Calculated properties

PdRhCa4 [#15] by DFT-r2SCAN -> ε2^inter(0.5 eV) 58, ε2^inter(0.75 eV) 43, ε2^inter(1 eV) 31, ε2^inter(1.25 eV) 21, ε2^inter(1.5 eV) 17, ε2^inter(2 eV) 10
Rh2Ni2Gd3Si4 [#71] by DFT-r2SCAN -> volume 17 Å³ per atom